Calculated properties

Task: estimate the LDA result for ZrTiPSe2 (No. 10) (remark: doubtful: it includes the strain energy of another functional's geometry).
Answer: energy of mixing from Ti2PSe2 and Zr2PSe2 in the R-3m structure 30.20 meV/atom